Calculated properties

Compound	Theory	Remark	Activation barrier from the adsorbed reactant [eV]
dissociation of adsorbed SiF$_{2}$CH$_{3}$ into SiFCH$_{3}$* and F* on Si-terminated Mo$_{3}$Si(110)	r2SCAN+rVV10//rev-vdW-DF2	the same calculation in rev-vdW-DF2 missed its lab check	0.39
dissociation of adsorbed BBB into B2* and B* on Al-terminated Al$_{3}$Ta(110)	rev-vdW-DF2	this method missed its lab check	1.68
reaction Ti(cyclo[CCHCHCHCH])(CH3)2(Cp)* → Ti(CH3)2(Cp)* + cyclo[CCHCHCHCH]* on N/Ti-terminated TiN(100)	r2SCAN+rVV10//rev-vdW-DF2	the same calculation in rev-vdW-DF2 missed its lab check; only an estimate, as no saddle converged	0.68
N(CH$_{3}$)$_{2}$ transfer from Al(N(CH$_{3}$)$_{2}$)3F* to the Al/Ir-terminated IrAl(110) surface to give Al(N(CH$_{3}$)$_{2}$)2F* and N(CH$_{3}$)$_{2}$*	rev-vdW-DF2	this method missed its lab check	0.42